PbSi3C in C2/m / rev-vdW-DF2 / shortest center-to-vertex distance in the C coordination polyhedron: 1.563 angstrom / largest C–ligand distance in the first coordination shell: 1.563 angstrom
Ge5C7 in Cm / r2SCAN / shortest center-to-vertex distance in the C coordination polyhedron: 1.340 angstrom / largest C–ligand distance in the first coordination shell: 2.171 angstrom
La2C3 in I-43d, -1.5% uniaxial strain along [111] / PBE / shortest center-to-vertex distance in the C coordination polyhedron: 1.331 angstrom / largest C–ligand distance in the first coordination shell: 1.331 angstrom
WZr2HfC4 in Cm / PBEsol / shortest center-to-vertex distance in the C coordination polyhedron: 2.208 angstrom / largest C–ligand distance in the first coordination shell: 2.339 angstrom
Mo3Ta2ZrC6 in P2/m / PBEsol / shortest center-to-vertex distance in the C coordination polyhedron: 2.157 angstrom / largest C–ligand distance in the first coordination shell: 2.278 angstrom
TiCrCN in Cm / PBE / shortest center-to-vertex distance in the C coordination polyhedron: 2.049 angstrom / largest C–ligand distance in the first coordination shell: 2.130 angstrom
La2K2SiC3O12 in Pm / PBEsol / shortest center-to-vertex distance in the C coordination polyhedron: 1.274 angstrom / largest C–ligand distance in the first coordination shell: 1.306 angstrom
Si8GeCSn6 in Cm / PBE / shortest center-to-vertex distance in the C coordination polyhedron: 2.006 angstrom / largest C–ligand distance in the first coordination shell: 2.355 angstrom
GeSi6C in Pm / PBEsol / shortest center-to-vertex distance in the C coordination polyhedron: 1.933 angstrom / largest C–ligand distance in the first coordination shell: 2.071 angstrom
Ti5C2N3 in C2/m / r2SCAN / shortest center-to-vertex distance in the C coordination polyhedron: 2.104 angstrom / largest C–ligand distance in the first coordination shell: 2.142 angstrom
Ta3NbTi2C6 in C2 / PBE / shortest center-to-vertex distance in the C coordination polyhedron: 2.180 angstrom / largest C–ligand distance in the first coordination shell: 2.252 angstrom
CrVTi4C4 in C2/m / LDA / shortest center-to-vertex distance in the C coordination polyhedron: 2.031 angstrom / largest C–ligand distance in the first coordination shell: 2.073 angstrom
Ge6SiC5 in Cm / r2SCAN / shortest center-to-vertex distance in the C coordination polyhedron: 1.484 angstrom / largest C–ligand distance in the first coordination shell: 2.176 angstrom
ZrHf3CN3 in Pm / PBEsol / shortest center-to-vertex distance in the C coordination polyhedron: 2.250 angstrom / largest C–ligand distance in the first coordination shell: 2.271 angstrom
Hf4CN3 in C2/m / PBE / shortest center-to-vertex distance in the C coordination polyhedron: 2.260 angstrom / largest C–ligand distance in the first coordination shell: 2.267 angstrom
ordered Sn0.1Ge0.1Si0.8C in Pm / PBEsol / shortest center-to-vertex distance in the C coordination polyhedron: 1.852 angstrom / largest C–ligand distance in the first coordination shell: 2.135 angstrom